{"compound": "(11-20) AlGa2P3 surface", "space_group": "#156", "system": "film 3.9 angstroms in thickness", "method": "DFT-PBEsol", "VBM depth below vacuum [eV]": 5.73}
{"compound": "(11-20) wurtzite cadmium sulphide surface", "space_group": "#186", "system": "film 6.3 angstroms in thickness", "measured": "CdS (P63mc): ionisation energy = 7.21 eV", "method": "PBE0@PBE", "VBM depth below vacuum [eV]": 7.13}